With r2SCAN meta-GGA, we obtain for an O atom (bonded to 1 In, 2 Ga and 1 Zn; 3.23 Å from the defect) at an O vacancy holding one H (charge +1; as H on metal; the missing O was bonded to 1 In, 1 Ga and 2 Zn; nearest metals Ga at 2.0 Å, Zn at 2.2 Å, Zn at 2.4 Å, In at 3.0 Å and Ga at 3.1 Å) in amorphous InGaZnO4 (remark: not checked against measurements; a learned potential made the glass; without the cell's charged background, about 0.2 eV higher per unit of positive charge; with the core hole its sign may differ) an initial-state chemical shift of the O 1s binding energy from its mean in the defect-free film of 0.39 eV and an initial-state contribution to the O 1s binding energy shift, referenced to the same atom with no defect present of 0.07 eV.